Computed values

SrAuSnPb (space group C2/m), 2 + 2 superlattice / PET-OMAD-S (machine-learned potential) / energy of formation: -0.5 eV per atom